DFT results

YAgCdF6 (P42nm); DFT-r2SCAN; m* of holes parallel to the (001) plane: 4.7 m_0
Ca2Pd(PO4)2 (C2/m); DFT-r2SCAN; hole effective mass along b: 1.8 m_0
PdSe$_6$Br$_2$ (P$\bar{1}$, no. 2); r2SCAN+rVV10; hole mass 13° off [110]: 0.87 m_0; hole mass 4° off [1$\bar{1}$1]: 1.1 m_0; hole mass 27° off [10$\bar{1}$]: 4.0 m_0
Na3ErV2O8 (P21/c); DFT-r2SCAN; m* of holes at 8° from the a-axis: 4.1 m_0; hole effective mass along b: 14 m_0; hole effective mass at 8° from the normal to the ab plane: 16 m_0